Simulation summary

Calculations on a C atom (in C5H10O2; bonded to 3 H and C; one of 3 alike) of reacted tBuCOOH (turned into C6H13O2 (with CH3 from the slab, on Si)) on a-SiO2 capped with 2.1 trimethylsiloxy and 2.1 OH groups per nm² (coverage 0.69 per nm²) with r2SCAN ΔSCF on r2SCAN+rVV10 geometries (remark: its lab check passed, but had no case like this; one small patch, and a learned potential made the glass; the surface is metastable, as it has a lower form; other products may be lower) yield a C 1s core ionization energy (relative to the vacuum level of the surface with no adsorbate, calibrated using one experimental peak) of 289.33 eV. With harmonic transition-state theory on r2SCAN+rVV10//rev-vdW-DF2, we obtain for Al(CH3)2Cl* ⟶ Al(CH3)Cl* + CH3* on Al/Co-terminated CoAl(110) with a PF3 areal density of 3.3 per nm² (0.91 nm² cell) (remark: the same calculation in rev-vdW-DF2 missed its lab check on clean surfaces' barriers; an adsorbate has partly split; the slab's lower magnetic state isn't used; may be too fast, as any rise to the separated fragments isn't counted) a log10 k_f(200 °C) in s⁻¹ of 9.8, a log10 k_f(300 °C) in s⁻¹ of 10.2 and a log10 k_f(400 °C) in s⁻¹ of 10.4. Calculations on CHCHCHCHC(a) → CCHCHCHC(a) + H(a) on the Pt(111) facet with harmonic transition-state theory on rev-vdW-DF2 (remark: this method missed its lab check on barriers) yield a log10 k_f(200 °C) in s⁻¹ of 8.5, a log10 k_f(300 °C) in s⁻¹ of 9.4, a log10 k_f(400 °C) in s⁻¹ of 10.1 and a 300 °C reverse rate constant per site at unit coverages, log10(k/s⁻¹) of 5.7. With r2SCAN-D4/SMD//B3LYP-D4, we obtain for H2PO4⁻ attack on Zn(OH)(H2O)2–OZn(OH)(H2O)2 with Zn–O bond rupture in water (molecular model of indium, gallium, zinc or tin oxides such as IGZO or ITO) (3 further explicit waters, etchant at 1 mol/L, an alternative to the lowest path found, a path on which the metal first binds the new group) (remark: this method missed its lab check; the metal has fewer neighbors than in many solids, so may react far more easily than its film; the metal may hold too few waters; ωB97M-V's barriers on metals are below measured ones; forms with a further bridge, which can be much lower, were left out) an activation free energy at 25 °C (largest rise from the reactants or any earlier minimum) of 18.5 kJ/mol. With HISS, we obtain for a Si dangling bond (backed by three O) near the interface of nitrided SiO2 on Si0.75Ge0.25(110) strained to Si (6.1 Å into the amorphous SiO2 from interface 1, total charge 0, reaction: Si• + H2O → Si-OH + H) (remark: one path at one site in one model; the bonds that change differ from those named; only one step of a longer route, starting from an intermediate; the products have a lower arrangement; not checked against measurements) an E_TS − E_FS of 1.09 eV. Calculations on the band of the up-and-down vibration of H bonded to three Ru (one mode per cell) at the reacting site after the step Pt(MeCp)Me3 → C9H15Pt* + H* (Pt(MeCp)Me3 dissociates at a C-H bond of the ring's methyl) on Ru(0001) with no preadsorbed species (1.0 nm² cell) with PBEsol (remark: such values missed their lab check in r2SCAN+rVV10; the product may have lower forms) yield an ω_harm of 1112 cm⁻¹. With r2SCAN+rVV10, we obtain for one H2 molecule in Si52N56H16 model of Si-rich a-SiN:H with 13% hydrogen content (at one cell's bottleneck, in a ring of 9 Si and 5 N atoms, centred 1.3 Å from the nearest atom of the undisturbed glass, closest contact H to H 1.91 Å) (remark: not checked against measurements; the glass is a bond-switching model) a permeation activation energy E_P (maximum along the most favorable pathway through the glass, measured from the free gas) of 1.19 eV, an E_TS − E_min for diffusion (TS: highest point of the easiest path through the glass, min: lowest-energy site) of 1.33 eV and a ΔZPE (permeation barrier) of 0.15 eV. Calculations on an N atom (bonded to 2 C and Zr) of intact adsorbed Zr(NMe2)4 on β-Si3N4 (0001) surface without adsorbates (coverage 0.67 per nm²) with r2SCAN ΔSCF on r2SCAN+rVV10 geometries (remark: not checked against measurements; the surface is metastable, as it has a lower form; partly dissociated, with a bond stretched by over 18%) yield a core-level shift (CLS) of N 1s relative to N with 2 C and one Zr as bonded neighbours in the isolated Zr(NMe2)4 molecule of 0.56 eV, a N 1s initial-state CLS (vs. N bonded to 2 C and Zr in gas-phase TDMAZr) of 1.66 eV and a final-state component of the N 1s XPS shift relative to N with 2 C and Zr neighbors in gaseous tetrakis(dimethylamido)zirconium of -1.10 eV. With r²SCAN, we obtain for the 180° domain wall on (100) in polar orthorhombic (Pca21) ZrO2 (with the tetragonal pattern kept and the polar layers in register, strained across the polar axis by -3% along a and 0% along b) (remark: not checked against measurements) a wall energy of 180.3 mJ/m², a barrier for rigid one-step wall motion, O staying in its cation tetrahedron of 45.6 mJ/m² and a polarization step across the wall, oxygen staying in its cation tetrahedron of 112.8 μC/cm2. With PBEsol ΔSCF on r2SCAN+rVV10 geometries, we obtain for a surface Ir atom (bonded to 9 Ir, and to O of the adsorbate; 1.2 Å below the adsorbate-free surface's top heavy atom) beside reacted MoOCl4 (split into Cl3MoO (on Ir and O) and Cl (on Ir)) on (111) surface of iridium with 25% of its fcc hollows occupied by oxygen in a 2×2 superstructure (coverage 0.98 per nm²) (remark: its lab check passed, but had no case like this; other products may be lower) an Ir 4f7/2 BE (vs. E_F, one-point calibration to experiment) of 60.61 eV and a XPS chemical shift of Ir 4f7/2 from the substrate component of -0.20 eV. Calculations on ZnO:Mo (P6₃mc) with [Mo] = 5.9×10²⁰ cm⁻³ (1.39% of Zn sites) (periodic array of neutral dopants, at the undoped r2SCAN lattice, site symmetry 3m, no spin-orbit coupling) with LAK on r2SCAN geometries (remark: not checked against measurements) yield an electron Fermi energy (E_F − E_c) from the unperturbed host band structure at the same carrier concentration of 1.181 eV and a rigid-band density of states at the Fermi level of the undoped host at the same electron concentration of 2e+21 per eV per cm³. With PBEsol on r2SCAN+rVV10 geometries, we obtain for a free-standing HfO2 slab (parent phase: monoclinic P21/c, orientation: (111), cation layers: 6) (bare, doped with 1 Al for Hf and 1 interstitial H per 49 Å² cell, dopants in the second cation layer) (remark: not checked against measurements) a dissolution energy of aluminium from α-alumina and H2O, with monoclinic HfO2 as by-product of 0.841 eV per Al and a ΔE_vac(doped) − ΔE_vac(undoped) with ΔE_vac taken as dopant-side face minus far face of 0.00 eV. With r2SCAN ΔSCF on r2SCAN+rVV10 geometries, we obtain for a Zr atom (in C6H18N3Zr; bonded to 3 N, and to 2 O of the surface) of the adsorbed product of the step O-H* + Zr(NMe2)4 → O-Zr(NMe2)3* + HNMe2 on a-Ta2O5 (4.7 OH/nm²) (coverage 0.79 per nm²) (remark: not checked against measurements; one small patch, and a learned potential made the glass; the surface is metastable, as it has a lower form; the product may have lower forms; less sure for a transition metal in a compound) a core-level Zr 3d5/2 binding-energy shift relative to Zr bonded to 4 N in gaseous Zr(NMe2)4 of 0.10 eV, an initial-state part of the Zr 3d5/2 shift (relative to Zr bonded to 4 N in gaseous Zr(NMe2)4) of 0.92 eV and a final-state (screening) part of the Zr 3d5/2 shift (relative to Zr bonded to 4 N in gaseous Zr(NMe2)4) of -0.82 eV. Calculations on an interstitial O2 molecule in amorphous Ga-Zn oxide (Ga:Zn = 1:2) (charge 0, as a triplet O2 molecule, with O bonded to Zn at 2.46 Å, and O bonded to Zn at 2.36 Å) with r²SCAN (remark: a learned potential made the glass) yield a d(O–O) of 1.218 Å, a harmonic frequency of the defect's highest localized mode with the host clamped of 1488 cm⁻¹ and a mean QTAIM charge of those O atoms of -0.08 e. With LAK on r2SCAN geometries, we obtain for an O atom (bonded to 1 In and 2 Ga; to 2 In and 2 Ga without the defect; 3.07 Å from the defect) at interstitial H (charge -1; as H on metal; nearest metals Ga at 1.5 Å, In at 2.3 Å, Ga at 3.2 Å, In at 3.3 Å and Ga at 3.3 Å) in In-Ga-O in the amorphous phase (In:Ga at. ratio 1:1) (remark: such values missed their lab check; a learned potential made the glass; usually not the lowest form at this charge) a ¹⁷O quadrupole coupling constant (C_Q) of 2.97 MHz. With G0W0@ωB97X-D3(BJ)//ωB97X-D3(BJ), we obtain for gaseous GaCl2(SMe) (name: dichloro(methanethiolato)gallium) (remark: not checked against measurements) an ionisation energy of occupied level 2, counted from the highest, degenerate levels grouped of 11.1 eV, an ionisation energy of occupied level 3, counted from the highest, degenerate levels grouped of 11.9 eV, an ionisation energy of occupied level 4, counted from the highest, degenerate levels grouped of 12.4 eV, an ionisation energy of occupied level 5, counted from the highest, degenerate levels grouped of 12.5 eV, an ionisation energy of occupied level 6, counted from the highest, degenerate levels grouped of 13.0 eV and an ionisation energy of occupied level 7, counted from the highest, degenerate levels grouped of 13.7 eV.